Computed values

Q: What does r2SCAN+rVV10 give for one H2 molecule in amorphous phase of Na2Si2O5 (guest stationary in the most stable position of one cell, its centre 2.83 Å from the nearest atom of the empty glass, nearest guest–host pair H–O at 2.53 Å) (remark: a learned potential made the glass)?
A: The highest harmonic frequency of the guest (host atoms fixed) is 4280 cm-1, the harmonic vibrational frequency of the guest's 2nd highest mode with the glass atoms frozen is 510 cm-1, the 3rd largest harmonic wavenumber of the guest species with the host immobilized is 350 cm-1, the 4th highest harmonic frequency from the guest-only partial Hessian is 310 cm-1, the 5th highest harmonic frequency from the guest-only partial Hessian is 200 cm-1 and the 6th highest harmonic frequency from the guest-only partial Hessian is 120 cm-1.